oxygen vacancy (V_O) in the vicinity of the β-Ga₂O₃(010)/amorphous SiO₂ interface, at a depth of 5.8 Å in amorphous SiO₂ from interface 1, 2-fold coordinated by Si | HISS (remark: one site in one model; shallow levels aren't counted; includes a wider rearrangement of the stack) | stable charge with the Fermi level at the VBM of β-Ga2O3: 2 e | stable charge with the Fermi level at the CBM of β-Ga2O3: 0.00 e
oxygen vacancy (V_O) in the vicinity of the β-Ga₂O₃(-201)/amorphous Al₂O₃ interface, at a depth of 5.0 Å in amorphous Al₂O₃ from interface 1, 3-fold coordinated by Al | HISS (remark: one site in one model; shallow levels aren't counted; a lower structure may be missing) | stable charge with the Fermi level at the VBM of β-Ga2O3: 2 e | stable charge with the Fermi level at the CBM of β-Ga2O3: 0.00 e